Q: What does PBE give for WTeO₆ (R3̄, no. 148)?
A: The computed E_g^dir is 2.228 eV.

Q: What does MS2 give for HfSSe (P2/m, no. 10)?
A: The computed E_g^dir is 0.828 eV.

Q: What does HSE06@PBE give for rutile GeO2 (P42/mnm)?
A: The computed E_g^dir is 3.406 eV.
In experiments on it, the band gap is 4.68 eV (rutile).

Task: estimate the HSE06@PBE result for Na₂HgO₂ (I4/mmm, no. 139).
Answer: computed E_g^dir 3.279 eV

Task: estimate the HSE06 result for the (0001) surface plane of phenacite-type Ge₃N₄ (7.7 Å film).
Answer: computed E_g^dir 1.978 eV

Task: estimate the LDA result for cubic K₂PtBr₆.
Answer: computed E_g^dir 0.731 eV

Q: What does WC give for the (110) surface plane of zinc blende ZnS (7.6 Å film)?
A: The computed E_g^dir is 2.412 eV.
In experiments on bulk ZnS (sphalerite, F-43m), the band gap is 3.6 eV.

Q: What does PBE give for the (112̄0) surface plane of Ge₃C (P3m1, no. 156) (7.1 Å film) (remark: doubtful: the gap is so narrow that the bands may be crossed or inverted)?
A: The computed E_g^dir is 0.429 eV.

Q: What does r2SCAN give for InGa₂As₃ (Imm2, no. 44)?
A: The computed E_g^dir is 0.237 eV.

Task: estimate the HSE06@PBE result for a freestanding sheet of InGaSSe (R3m, no. 160) (2 layers).
Answer: computed E_g^dir 2.023 eV

Q: What does HSE06@PBE give for the (010) surface of Al3Ga3As4Sb2 (Cm) (18.8 Å film)?
A: The computed E_g^dir is 1.326 eV.

Task: estimate the HSE06@PBE result for the (100) surface plane of ordered Ga₀.₂Al₀.₈As (Imm2, no. 44) (6.0 Å film).
Answer: computed E_g^dir 1.140 eV

Q: What does HSE06@PBE give for the (010) surface plane of wolframite InTaO₄ (5.8 Å film)?
A: The computed E_g^dir is 4.714 eV.

Q: What does HSE06@PBE give for the (001) surface plane of LiGaO₂ (P4₁2₁2, no. 92) (9.6 Å film)?
A: The computed E_g^dir is 4.384 eV.
Experimentally, bulk LiGaO2 (Pna21) has a band gap of 5.2 eV.

Task: estimate the HSE06@PBE result for a sheet of SnPtS3Se (Pm) (1 layer).
Answer: computed E_g^dir 2.460 eV

Q: What does HSE06 give for TiO₂ (P6₂22, no. 180)?
A: The computed E_g^dir is 5.167 eV.
Experiment gives TiO2 (anatase, I41/amd) a smallest direct gap of 3.5 eV.